DFT results

Calculations on tetragonal ScInB2N4 (space group #121) with PBEsol yield an atomic volume of 9.6 Å^3/atom.